Computed values

| Compound | Symmetry | System | Theory | Remark | Result | experimental value |
|---|---|---|---|---|---|---|
| NiGeF6 | R-3 | at 600 K | r2SCAN+U | - | median free path ℓ of the phonons that carry heat 12 nm; median heat-carrier speed 3.3 km/s; median lifetime of heat-carrying phonons 3.7 ps | - |
| CrTmTeO6 | P-31c, #163 | - | r2SCAN+U | - | phonon free energy at 50 K 74 meV per atom; phonon free energy at 100 K 73 meV per atom; phonon free energy at 200 K 65 meV per atom; phonon free energy at 298 K 51 meV per atom; phonon free energy at 600 K -27 meV per atom; phonon free energy at 1000 K -185 meV per atom | - |
| EuCaRb2Sb2 | P-4m2, #115 | at 300 K | r2SCAN+rVV10 | - | phonon thermal conductivity (κ_ph) 1.0 W/(m K); lattice thermal conductivity κ_l in the absence of isotopic disorder 1.0 W/(m K); polycrystalline lattice thermal conductivity (100 nm grain size) 0.75 W/(m K); lattice heat diffusivity 1.1 mm²/s; heat capacity at constant volume (C_v) 0.98 MJ/(m³ K); heat-capacity-weighted phonon–phonon linewidth in per cent of frequency 3.2 | - |
| GaBiTe | Cm, #8 | - | r2SCAN+rVV10 and r2SCAN | - | maximum longitudinal piezoelectric modulus e 0.35 C/m2; maximum longitudinal piezoelectric coefficient d_33* 13.3 pC/N; maximum shear piezoelectric coefficient d 16.9 pC/N; magnitude of the hydrostatic piezoelectric coefficient d_h 10.2 pC/N; max. longitudinal piezo voltage constant g 147 mV m/N; largest squared thickness coupling factor 4.7 % | - |
| ordered In0.25Ga0.75N | P3m1, #156 | - | DFT (r2SCAN) | - | conduction-band Fröhlich electron–phonon coupling constant 0.349; stabilisation energy of the electron polaron 29 meV; polaron mass for electrons 0.15 m_e; Fröhlich polaron coupling constant for holes 1.12; polaron binding energy E_p (holes) 95 meV; effective mass of the hole polaron 2.2 m_e | - |
| HfZnBa2S5 | Cmc21, #36 | at 600 K | r2SCAN+rVV10 | - | median velocity of phonons carrying heat along the best-conducting direction 1.6 km/s; median lifetime of heat-carrying phonons along the direction of highest thermal conductivity 4.2 ps | - |
| AlCu4 | P213, #198 | - | r2SCAN + spin-orbit coupling | The undoped crystal's own electrons and holes change the coefficient by 10 μV/K or more up to 10²¹ per cm³ at 300 K, up to 10²¹ at 600 K and up to 10²¹ at 900 K, and the second set's often at heavier doping and lower temperature too. Those values hang on the overlap, and on giving electrons and holes the same relaxation time. r2SCAN can close a real gap. HSE06 gives these bands no gap | intrinsic conductivity per unit relaxation time (σ/τ) at T = 300 K 310 ×10¹⁸ per Ω m s; intrinsic conductivity per unit relaxation time (σ/τ) at T = 600 K 310 ×10¹⁸ per Ω m s; intrinsic conductivity per unit relaxation time (σ/τ) at T = 900 K 320 ×10¹⁸ per Ω m s | - |
| rhombohedral BaTiO3 | R3m | - | DFT (r2SCAN) | - | average linear thermal expansion coefficient at 300 K 9.9 ×10⁻⁶ K⁻¹; mean α_L (300–1000 K) 10.3 ×10⁻⁶ K⁻¹; fully quasi-harmonic thermal expansion coefficient at 300 K 10.8 ×10⁻⁶ K⁻¹; thermodynamic Gruneisen parameter (300 K) 1.31; thermal pressure slope α_V·K_T at 300 K 3.3 MPa/K; relative volume increase due to zero-point motion 0.39 % of volume | BaTiO3 (tetragonal perovskite, P4mm): linear thermal expansion coefficient 6.3 10⁻⁶/K (293 K, average over axes), Grüneisen parameter 1 (293 K) |
| Ta2SrBa3O9 | P-3m1, #164 | - | DFT (r2SCAN) | has imaginary modes; without LO-TO splitting | top zone-centre optical mode 838 1/cm | - |
| CuDyGe | P63mc, #186 | electron carriers | hybrid DFT (HSE06) | - | Seebeck coefficient at 600 K and a carrier concentration of 1e+18 cm⁻³ -31 uV/K; Seebeck coefficient at 600 K and a carrier concentration of 1e+19 cm⁻³ -31 uV/K; Seebeck coefficient at 600 K and a carrier concentration of 1e+20 cm⁻³ -32 uV/K; Seebeck coefficient at 600 K and a carrier concentration of 1e+21 cm⁻³ -30 uV/K | - |
| Sr3CaIrO6 | R-3c | - | DFT (r2SCAN) | - | phonon band center 285 1/cm; equivalent Debye temperature for the first phonon frequency moment 546 K; largest gap in the phonon spectrum 21 1/cm; zero-point energy 52.9 meV per atom; isochoric specific heat capacity (298 K) 0.388 J g⁻¹ K⁻¹ | - |
| CaSn2O3 | Pnma | Ca 2p core level, reference: calcium, in space group 225 | DFT (r2SCAN) | - | BE relative to the VBM 344.99 eV; XPS chemical shift -1.21 eV; initial-state shift -3.53 eV; final-state contribution to the core-level shift 2.32 eV | - |